Simulation summary

SiGe5N8 (I-4), S on the N site (next to 2 Ge and 1 Si), 6.25% S-doped by r2SCAN → unit-cell parameter a 6.911 Å, unit-cell parameter c 6.807 Å, average bond length at the dopant site (3 nearest neighbors) 2.220 Å, change in cell volume per atom 5.636 %
Sb2SeSTe (P2/m), Hg on the Sb site (next to 2 S, 1 Se and 3 Te), 6.25% Hg-doped by PBE+D3(BJ) → unit-cell parameter a 7.042 Å, lattice parameter b 4.050 Å, unit-cell parameter c 9.746 Å, average bond length at the dopant site (6 nearest neighbors) 3.116 Å, change in cell volume per atom -0.383 %
MoSSe (P-6m2), Bi substituting for Mo (next to 6 S), 1 in 8 by r2SCAN+D3(BJ) → unit-cell parameter a 3.346 Å, unit-cell parameter c 12.45 Å, average bond length at the dopant site (6 nearest neighbors) 2.636 Å, change in cell volume per atom 5.296 %
TaCo2 (Fd-3m), Ni on the Co site, 1 in every 16 substituted by PBEsol → unit-cell parameter a 6.640 Å, average bond length at the dopant site (6 nearest neighbors) 2.354 Å, change in cell volume per atom 0.089 %
TaNb2CN2 (Imm2), Hf on the Nb site (site 2 of 2), doped with 10% hafnium, biaxially strained by +1.5% in the ordered crystal's own (001) plane by PBEsol → unit-cell parameter a 3.148 Å, lattice parameter b 4.445 Å, unit-cell parameter c 9.356 Å, average bond length at the dopant site (6 nearest neighbors) 2.228 Å, change in cell volume per atom 0.185 %
CsK3Hg4Sb4 (P2/m), In on the Hg site (site 1 of 2), 25% In-doped by PBE → unit-cell parameter a 8.463 Å, lattice parameter b 5.085 Å, unit-cell parameter c 10.75 Å, average bond length at the dopant site (3 nearest neighbors) 2.877 Å, change in cell volume per atom 2.021 %
beta-indium monoselenide (P6_3/mmc) by PBE+D3(BJ) → unit-cell parameter a 4.020 Å, unit-cell parameter c 16.71 Å, density 5.503 g/cm^3, avg. NN distance r_NN 2.655 Å, average spacing between neighboring layers 8.355 Å [experiment: a = 4, c = 16.62 Å (β, exfoliated flakes, X-ray diffraction), density 5.55 g/cm³ (hexagonal)]
GeSiO4 (P2_1) by PBE → unit-cell parameter a 5.079 Å, lattice parameter b 5.116 Å, unit-cell parameter c 7.144 Å
Mg4Zn3O7 (C2/m) by r2SCAN → unit-cell parameter a 9.482 Å, lattice parameter b 4.227 Å, unit-cell parameter c 6.687 Å, density 5.072 g/cm^3, avg. NN distance r_NN 2.099 Å, β angle of the conventional unit cell 97.94 °
In3PAs2 (P3m1) by PBE → unit-cell parameter a 4.313 Å, unit-cell parameter c 10.57 Å, density 5.124 g/cm^3, avg. NN distance r_NN 2.624 Å, min. internuclear distance 2.580 Å
hexagonal tungsten carbide, O on the C site, 1 in every 18 substituted by r2SCAN → unit-cell parameter a 2.912 Å, unit-cell parameter c 2.836 Å, average bond length at the dopant site (6 nearest neighbors) 2.231 Å, change in cell volume per atom -0.017 %
Al2NP (R3m), S on the P site, 6.25% S-doped by PBE → unit-cell parameter a 3.476 Å, unit-cell parameter c 17.48 Å, average bond length at the dopant site (4 nearest neighbors) 2.327 Å, change in cell volume per atom -0.381 %
MgCdSn2P4 (I-4), Sb on the Cd site, 1 in every 4 substituted by PBEsol → unit-cell parameter a 5.955 Å, unit-cell parameter c 11.49 Å, average bond length at the dopant site (4 nearest neighbors) 2.697 Å, change in cell volume per atom 2.148 %
InSbSTe2 (R3m) by r2SCAN+D3(BJ) → unit-cell parameter a 4.134 Å, unit-cell parameter c 29.25 Å
HgZn5SeTe5 (P3m1) by PBEsol → unit-cell parameter a 4.277 Å, unit-cell parameter c 21.20 Å
SnSi2Ge3 (P1) by PBEsol → unit-cell parameter a 4.048 Å, lattice parameter b 5.745 Å, unit-cell parameter c 7.012 Å, density 4.615 g/cm^3, avg. NN distance r_NN 2.427 Å, average bond length from Sn to its 4 closest atoms 2.604 Å
CdCr2Se4 (cadmium chromium selenide) (I4_1/amd), Fe on the Cd site, 1 in every 4 substituted by r2SCAN → unit-cell parameter a 7.607 Å, unit-cell parameter c 10.73 Å, average bond length at the dopant site (4 nearest neighbors) 2.472 Å, change in cell volume per atom -1.728 %
KLaTi2O6 (P4/mmm), Sr on the K site, 1 in every 4 substituted by LDA → unit-cell parameter a 3.860 Å, unit-cell parameter c 7.733 Å, average bond length at the dopant site (12 nearest neighbors) 2.756 Å, change in cell volume per atom 0.277 %
Si5C (Imm2), B substituting for C, 11.1% B by PBEsol → unit-cell parameter a 3.516 Å, lattice parameter b 10.83 Å, unit-cell parameter c 5.135 Å, average bond length at the dopant site (4 nearest neighbors) 2.010 Å, change in cell volume per atom 0.541 %
hexagonal tungsten disilicide by r2SCAN → unit-cell parameter a 4.579 Å, unit-cell parameter c 6.612 Å [experiment: a = 4.614, c = 6.414 Å (CrSi2 type, hexagonal, 300 K)]
HfZr4TiN6 (Cm), C on the N site (site 3 of 6), 1 in every 18 substituted by r2SCAN → unit-cell parameter a 12.15 Å, lattice parameter b 3.149 Å, unit-cell parameter c 7.691 Å, average bond length at the dopant site (6 nearest neighbors) 2.277 Å, change in cell volume per atom 0.456 %
C15 Be2Cu, Pd on the Cu site, 6.25% Pd-doped by PBE → unit-cell parameter a 6.037 Å, average bond length at the dopant site (16 nearest neighbors) 2.546 Å, change in cell volume per atom 0.746 %
Hf3CN2 (C2/c), F on the N site (site 1 of 2), 1 in every 12 substituted by r2SCAN → unit-cell parameter a 5.619 Å, lattice parameter b 9.705 Å, unit-cell parameter c 5.618 Å, average bond length at the dopant site (6 nearest neighbors) 2.458 Å, change in cell volume per atom 1.001 %
KNbO3 (Amm2), W substituting for Nb, under -1% of biaxial strain in the (100) plane, 16.7% W by PBEsol → unit-cell parameter a 3.973 Å, lattice parameter b 5.625 Å, unit-cell parameter c 5.641 Å, average bond length at the dopant site (6 nearest neighbors) 1.944 Å, change in cell volume per atom -0.221 %